Computed values

PBEsol predicts that the (11-20) surface of NbMoB4 [P6/mmm] (7.7 Å film) has a calculated band gap E$_g$ of 0.00 eV.

AM05 predicts that monoclinic InAlAs$_2$ [Cm] has a calculated band gap E$_g$ of 0.56 eV.

PBEsol predicts that the (11-20) surface of Ti2C [R-3m] (6.1 Å film) has a calculated band gap E$_g$ of 0.00 eV.

PBE0 predicts that a rhombohedral Sc$_2$InAlN$_4$(11$\bar{2}$0) slab [R$\bar{3}$m] (6.3 Å slab) has a calculated band gap E$_g$ of 2.35 eV.